Computed values

When a thin (0001)-oriented layer of CaAu3Zn3 (with a thickness of about 10 Å, orientation given in the ordered crystal's own axes) is calculated with DFT-PBEsol, the work function φ is 3.41 eV.

When zinc hexafluorotitanate (space group R-3) is calculated with DFT-HSE06, the calculated smallest direct gap is 6.575 eV.